Calculated properties

compound, space group, theory, result
monoclinic CsB7O10(OH)2, C2/c, DFT-r2SCAN, hole effective mass at 14° from the normal to the ab plane 8.3 mₑ; hole effective mass along [010] 14 mₑ; hole effective mass at 14° from the a axis 24 mₑ
monoclinic C8H18N4O5, C2, r2SCAN+rVV10, effective mass of holes in the c direction 5.3 mₑ; hole effective mass along [010] 13 mₑ; mh* (∥ a) 50 mₑ
orthorhombic C9H12N4S2, Fdd2, r2SCAN+rVV10, mh* (∥ a) 1.5 mₑ; effective mass of holes in the c direction 1.6 mₑ; hole effective mass along [010] 13 mₑ
C11H12O7S, P21/m, r2SCAN+rVV10, mh* (14° from c) 36 mₑ; effective mass of holes at 14° to the bc-plane normal 42 mₑ; hole effective mass along [010] 48 mₑ
monoclinic Ba6Ge2O, P21/c, DFT-r2SCAN, hole effective mass along a direction 25° from [101] 1.2 mₑ; hole effective mass along [010] 3.0 mₑ; hole effective mass along a direction 11° from [10−1] 3.0 mₑ
alpha-zinc molybdate, -, DFT-r2SCAN, effective mass of holes at 14° to the bc-plane normal 9.3 mₑ; mh* (16° from c) 17 mₑ; effective mass of holes at 6° to the b-axis 21 mₑ
triclinic K2(NO2)(NO3), P1, DFT-r2SCAN, hole effective mass along a direction 8° from [110] 3.7 mₑ; hole effective mass along a direction 16° from [1−10] 42 mₑ
monoclinic CsAg2AuS2, C2/m, r2SCAN+rVV10, hole effective mass along [010] 0.40 mₑ; effective mass of holes in the [101] direction 0.51 mₑ; mh* (26° from c) 1.3 mₑ
monoclinic Cs2K2NaReO6, C2/m, DFT-r2SCAN, hole effective mass along a direction 5° from [10−1] 5.2 mₑ; hole effective mass along a direction 9° from [101] 11 mₑ; hole effective mass along [010] 14 mₑ
orthorhombic Na2USe4, Cmmm, r2SCAN+rVV10, effective mass of holes in the c direction 1.1 mₑ; mh* (∥ a) 1.6 mₑ; hole effective mass along [010] 3.0 mₑ
tetragonal Fr4PoSe, P4/mmm, r2SCAN+rVV10, hole eff. mass (ab plane) 2.8 mₑ; effective mass of holes in the c direction 2.0 mₑ
orthorhombic Rb2Ni2PdS4, Fmmm, DFT-r2SCAN, mh* (∥ a) 2.3 mₑ; hole effective mass along [010] 4.0 mₑ; effective mass of holes in the c direction 37 mₑ
monoclinic Li2ScSbSe4, P2/m, DFT-r2SCAN, mh* (10° from c) 0.15 mₑ; effective mass of holes at 10° to the bc-plane normal 0.65 mₑ; hole effective mass along [010] 0.68 mₑ
rhombohedral RbK3Tl4Cl8, R-3m, r2SCAN+rVV10, hole eff. mass (ab plane) 3.7 mₑ; effective mass of holes in the c direction 2.1 mₑ
monoclinic SnGeO3, P21/c, r2SCAN+rVV10, mh* (11° from c) 0.70 mₑ; hole effective mass along [010] 2.2 mₑ; effective mass of holes at 11° to the bc-plane normal 4.8 mₑ
orthorhombic Rb2TiO3 (rubidium metatitanate), Cmce, DFT-r2SCAN, hole effective mass along [010] 24 mₑ; effective mass of holes in the c direction 42 mₑ